At the r2SCAN+rVV10 level, Bi5AgTe8 in F-43m shows a number of electrons in occupied 4d states per Ag atom of 9.9, a VBM-referenced center of mass of the occupied Ag 4d partial DOS of -3.74 eV, a number of electrons in occupied 6s states per Bi atom of 2.0, a VBM-referenced center of mass of the occupied Bi 6s partial DOS of -10.59 eV, a number of electrons in occupied 6p states per Bi atom of 2.5 and a number of electrons in occupied 5s states per Te atom of 1.9.
At the r2SCAN level, breathing pyrochlore Cr4InCuSe8 shows a bulk modulus B0 of 76 GPa.
At the r2SCAN+rVV10 level, Tl2HfB2O6 in R-3m shows a mh* (ab plane) of 1.6 m₀ and a m*h,∥c of 14 m₀.
According to r2SCAN, Zn2Pd8Mn in Immm has a magnetization of 0.34 T and a P(EF) of -17 %.
At the r2SCAN shifted to the HSE06 gap level, NpBa2TlF8 in I-4m2 shows a real part of the refractive index at 589 nm with the electric field perpendicular to c of 1.63 and a c-axis refractive index at 589 nm of 1.62.
According to r2SCAN+SOC, PdRbCsF4 in Pmmm has a magnitude of the valence-band spin splitting of 0.00 meV, a valence-band spin-splitting coefficient α of 0.00 eV Å, a conduction-electron spin splitting of 0.00 meV and a conduction band spin splitting parameter αc of 0.00 eV Å.
According to r2SCAN+U, TiCoBi2O6 in P2_1/c has a formation energy per atom of -1.92 eV/atom.
At the r2SCAN+U+rVV10 level, TlFe2Br6Cl2 in P-3 shows a Tl magnetic moment of -0.20 μB, a Fe magnetic moment of 3.77 μB, a Br magnetic moment of 0.06 μB and a Cl magnetic moment of 0.19 μB.
According to r2SCAN, AgLaCaS3 in Pnma has a m*h,∥c of 0.51 m₀, a m*h,b of 1.2 m₀ and a mh* along a of 1.5 m₀.
At the r2SCAN level, AuSn2P in R-3m shows a computed SOC-corrected band gap of 0.00 eV.
At the r2SCAN level, Mg23Ce6C in Fm-3m shows a Ce magnetic moment of 0.98 μB and a C magnetic moment of -0.11 μB.
According to r2SCAN+SOC, TcRb2I4Cl2 in C2/m has a magnetocrystalline anisotropy constant of 1.52 MJ/m³ and an E_MCA of 3.0 meV per magnetic atom.